Calculated properties

Calculations on the bond scission step NH$_{2}$N* → NH$_{2}$* + N* on the Mo/N-terminated (001) facet of β-Mo$_{2}$N with rev-vdW-DF2 (remark: this method missed its lab check) yield an energy barrier for the surface reaction from the adsorbed initial state of 0.22 eV.
Calculations on an O atom (bonded to 2 In and 1 Ga; 2.93 Å from the defect) at an O vacancy (charge 0; the missing O was bonded to 2 In and 1 Ga; nearest metals Ga at 1.5 Å, In at 1.8 Å, In at 2.4 Å, Zn at 3.2 Å and Zn at 3.2 Å) in amorphous InGaZnO$_{4}$ generated with a cooling rate of 3 K/ps with DFT-r2SCAN (remark: not checked against measurements; a learned potential made the glass; with the core hole its sign may differ) yield an initial-state ΔBE(O 1s) vs. the O mean in the defect-free film of -0.15 eV and an initial-state O 1s core-level shift (CLS) from the same atom's binding energy in the pristine structure of -0.19 eV.
Calculations on a slab model of the antipolar orthorhombic Pbca HfO$_{2}$ (100) surface (free-standing, 6 cation layers) (reference cell for hkl: 10.0 × 5.2 × 5.0 Å, adsorbate loading per face: 1 NH$_{3}$ per 26 Å²) with one-shot HSE06 on r2SCAN+rVV10 orbitals and geometries (remark: not checked against measurements; sensitive to the arrangement of H) yield a shift in bulk-based ionization potential from the bare-slab value (averaged over both surfaces) of -2.15 eV.
With HSE06 + transition-state theory with a kT/h prefactor, we obtain for a regular Al-O bond near the interface of amorphous Al2O3 on amorphous InGaZn4O7 (2.9 Å into the amorphous Al2O3 from interface 1, total charge 0, reaction: Al-O + H2O → Al-OH + H-O) (remark: one path at one site in one model; the bonds that change differ from those named; more than one step, with one saddle converged; not checked against measurements) a log10 of the forward rate constant (s⁻¹) from the ZPE-corrected barrier at 125 °C of -2.0, a log10 of the forward rate constant (s⁻¹) from the ZPE-corrected barrier at 400 °C of 4.3, a log10 of the ZPE-corrected reverse rate constant in s⁻¹ at 125 °C of 2.7 and a log10 of the ZPE-corrected reverse rate constant in s⁻¹ at 400 °C of 7.1.
Calculations on self-trapped holes (a peroxide at charge +2) in amorphous In-Zn oxide (In:Zn = 1:2) (on atoms within a few Å of an O site at the top of the valence band, originally bonded to Zn at 1.93 Å, Zn at 1.97 Å, Zn at 2.00 Å, Zn at 2.03 Å, Fermi level at the conduction band minimum, against the perfect film) with HSE06 (relaxed in HSE06) (remark: a learned potential made the glass; not checked against measurements, and a related check on crystals missed; one site in one model) yield an E^f (q = +2) of 3.36 eV.
Calculations on W-site Ir in amorphous W$_{39}$Si$_{23}$N$_{38}$ (avg. over sites) with DFT-r2SCAN (remark: a learned potential made the glass) yield a Bader partial charge of iridium of -0.68 e, a QTAIM atomic volume of Ir of 19.4 Å3, a magnetic moment of Ir of 0.0 μB and a nearest-neighbor distance of Ir of 2.08 angstrom.
Calculations on Cu$_{\mathrm{Zn}}$–N$_{\mathrm{O}}$ in B4 zinc monoxide (charge 0, spin 1, about C1 symmetry, nucleus: Zn with 1 N at 1.96 Å and 3 O at 1.97 to 2.00 Å, 3.16 Å from the atom with the most spin) with r2SCAN on HSE06 geometries (remark: the isotropic part lacks core polarization) yield an isotropic hyperfine coupling constant of ⁶⁷Zn of -10.4 MHz and an axial component (A∥ − A$_{iso}$)/2 of the ⁶⁷Zn hyperfine tensor of 1.30 MHz.
With r2SCAN+rVV10 on rev-vdW-DF2 geometries, we obtain for an ordered monolayer of the carboxylic acid C7H5F9O2 (R-COOH → RCOO* + H*, R = 1H,1H,2H,2H-perfluorohexyl, H* on a surface anion) on bare Cu2O(111) (remark: this kind of calculation missed its lab check; a non-stoichiometric surface may be more stable; at one density or more, protons moved, so the layer isn't quite the equation's product; at one density or more, includes a rearrangement of the surface) an energetically most favorable coverage on a per-molecule basis (out of 1.61, 2.15 and 3.23) of 1.61 molecules/nm².
Calculations on a pair of neutral Zr and Tc atoms in vacuum (energy: CM frame, scattering: classical, potential: repulsive part, state: lowest found) with scalar-relativistic CCSD(T) (remark: not checked against measurements; less sure, as one determinant describes the pair poorly) yield a cross section for momentum transfer at an energy of 100 eV of 4.39 Å², a cross section for momentum transfer at an energy of 300 eV of 2.98 Å², a cross section for momentum transfer at an energy of 1000 eV of 1.73 Å² and a cross section for momentum transfer at an energy of 3000 eV of 0.904 Å².
Calculations on thermal ALD of Ir on Ir(111) using sequential pulses of Ir(EtCp)(COD), NH$_{3}$ and H$_{2}$ (doses: 10 Pa for 2 s then 100 Pa for 10 s then 100 Pa for 10 s, with 5 s purges, cod: 1,5-cyclooctadiene) with a mean-field microkinetic model on rev-vdW-DF2 (worse than guessing on published processes) (remark: this model missed its lab check; the model has no sink for the precursor's carbon, so any that stays limits growth; no sign that the precursor is stable; rests on which adsorbates are assumed to crowd each other; the precursor may go on decomposing, so the real window may end far lower; the film may be impure) yield a high-temperature end of the ALD window for a scan from 50 to 400 °C of 400 °C.
With r2SCAN+rVV10, we obtain for polar orthorhombic (Pca21) Hf0.5Zr0.5O2 with Al on 12.5% of the cation sites and Nb on 12.5% of the cation sites (stress-free, one quasi-random Hf12Zr12Al4Nb4O64 cell) a tr(ε^S)/3 (static, relative) of 25.9, a clamped static relative permittivity along a (long axis) of 19.6, an ε$_{b}$ at fixed strain (static) of 28.3 and a static dielectric constant along the polar c axis at fixed strain of 29.7.
Calculations on In2O3 (Ia-3) with Y on 6.25% of the In sites (1.9×10²¹ cm⁻³) (periodic array of neutral dopants, site beside 6 O, at the undoped r2SCAN lattice, site symmetry 2, no spin-orbit coupling) with HSE06 on r2SCAN geometries (remark: not checked against measurements; another form is close in energy, and other methods may prefer it) yield a conduction band velocity normalized to the undoped band's at the level one electron per dopant would reach (corrected for the dopant array's band folding) of 0.99, a conduction-band unfolding weight at the nominal Fermi energy for one electron per impurity of 95 %, a projection of the conduction band onto Y atoms at the Fermi energy for one electron per dopant atom of 1.3 % and a contribution of the replaced host atom to the conduction band before doping, at the Fermi level for one electron per dopant of 3.2 %.
With optB88-vdW//rev-vdW-DF2, we obtain for the reaction CH3CH* → CH2CH* + H* on Pt(111) (remark: the same calculation in rev-vdW-DF2 missed its lab check) an energy barrier for the surface reaction from the adsorbed initial state of 0.68 eV.
Calculations on HCN adsorbed on Al/Sc-terminated Al3Sc(111) with r2SCAN+rVV10//rev-vdW-DF2 (remark: the same calculation in rev-vdW-DF2 missed its lab check) yield a binding energy to the surface (negative if bound) of -1.94 eV and a formation energy taking CH$_{4}$(g), NH$_{3}$(g) and H$_{2}$(g) as reference states of 1.65 eV.
Calculations on Y-doped rutile TiO$_{2}$ with 2 Y replacing Ti and 1 O vacancy per 16 formula units (most stable configuration found, cell and ions fully relaxed, P1 symmetry, ideal rutile axes (a ≤ b)) with DFT (LDA) (remark: not checked against measurements; the rutile cell is partly reconstructed; the rutile cell can't hold a distortion that may lower it; the cell is polar, so this may be a frozen ferroelectric's response; undoped rutile TiO2 comes out much too soft; includes local shifts around the defects) yield a polarization estimated from nominal ionic charges of 10.4 μC/cm2.
With HISS + transition-state theory with r2SCAN prefactors, we obtain for an O vacancy in amorphous In-Ga-Zn oxide (In:Ga:Zn = 4:1:1) (174-atom sample no. 1) (remark: a learned potential made the glass; not checked against measurements; the highest saddle's energy is only estimated) a log10 of the defect diffusion coefficient in cm²/s for charge state +2 at 100 °C of -24.2, a log10 of the defect diffusion coefficient in cm²/s for charge state +2 at 200 °C of -19.3, a log10 of the defect diffusion coefficient in cm²/s for charge state +2 at 300 °C of -16.2 and a log10 of the defect diffusion coefficient in cm²/s for charge state +2 at 400 °C of -14.0.
With HISS, we obtain for a stack of amorphous Al2O3 on ZnO(11-20) (interface 1) (remark: one small model of the interface; the same calculation in HSE06 missed its lab check) a valence band discontinuity, E$_{v}$(ZnO) − E$_{v}$(amorphous Al$_{2}$O$_{3}$) of -0.19 eV and a conduction band offset (CBO) of amorphous Al$_{2}$O$_{3}$ relative to ZnO, positive if the amorphous Al$_{2}$O$_{3}$ CBM is higher of 3.26 eV.
With HSE06 ΔSCF on r2SCAN geometries, we obtain for the As$_{\mathrm{Ga}}$ defect in zinc-blende gallium monoarsenide (F-43m, no. 216) (charge +2, atom: Ga with 4 As at 2.43 to 2.51 Å, 4.1 Å from the defect) (remark: such values missed their lab check, which had only other elements; one k-point can split like atoms by about 0.3 eV) a Ga 2p binding energy shift with respect to the pristine bulk of 0.53 eV.
With B2GP-PLYP-D3(BJ)//ωB97X-D3(BJ), we obtain for the gas-phase dissociative electron attachment e⁻ + SbMe2 → SbMe⁻ + CH3 (remark: not checked against measurements) a 0 K thermochemical threshold energy of 1.27 eV.
Calculations on the Mo$_{\mathrm{Zr}}$ defect in zirconium boride (ZrB$_{2}$) (P6/mmm, no. 191) (chemical potentials bounded by the elemental phases or spontaneous vacancy formation, competing compounds not considered) with optB86b-vdW on r2SCAN geometries (remark: not checked against measurements; may not be converged with the cell's size) yield an E$_{sol}$(Mo), Zr-rich, μ_Mo = E$_{bulk}$(Mo) of 2.42 eV and an E$_{sol}$(Mo), B-rich, μ_Mo = E$_{bulk}$(Mo) of -0.73 eV.
Calculations on one Fe atom on defect-free freestanding single-layer 1T-HfSe$_{2}$ with RPBE on r2SCAN+rVV10 geometries (remark: not checked against measurements) yield a permeation barrier across the sheet, referenced to the landing site of 2.02 eV.
With HSE06-D3(BJ)//r2SCAN+rVV10, we obtain for the reaction O-H* + Ru(dmpd)2 → O-Ru(dmpd)* + Hdmpd (Ru(dmpd)2 = bis(2,4-dimethylpentadienyl)ruthenium) on amorphous SiO$_{2}$ with 4.1 OH/nm² (1.45 nm² periodic slab model) (remark: not checked against measurements; one patch of a glass that a learned potential made; the slab has a lower form) a reaction energy with the products still adsorbed, referenced to the separated reactants of -0.62 eV, a reaction energy including product desorption, relative to the separated reactants of 0.78 eV, a ΔE$_{rxn}$ (separated reactants → separated products, surface annealed) of 0.68 eV and a gaseous product desorption energy of 1.41 eV.
Calculations on the gas-phase dissociative ionization e⁻ + Hf(NH2)2(NMe2) → Hf(NH2)(NMe2) + NH2⁺ + 2 e⁻ with CCSD(T)//ωB97X-D3(BJ) (remark: not checked against measurements) yield a 0 K thermochemical threshold energy of 15.29 eV.
With LAK + defect scattering theory, we obtain for the Re$_{\mathrm{Ni}}$ defect in nickel monoaluminide (NiAl) (Pm-3m, no. 221) (remark: not checked against measurements) a specific residual resistivity (dilute limit) of 9.32 μΩ cm per at.%.